U3Ir in C2 by r2SCAN meta-GGA (remark: the magnetic order is undecided) -> largest atom-resolved magnetic moment 1.74 Bohr magnetons, magnetization 0.00 T, absolute DOS spin polarization at EF 0.0 %, min(E_non-FM) − EFM 0.0 meV per magnetic atom